Simulation summary

Compound	System	Method	Remark	Solute binding energy at the most stable site relative to a substitutional site in bulk Rh, negative if bound [eV]
Ge at the Rh Σ3 (111)[11̄0] symmetric tilt GB (fcc)	one segregated atom for every 0.75 nm² of boundary	r2SCAN meta-GGA	this method missed its lab check	-0.06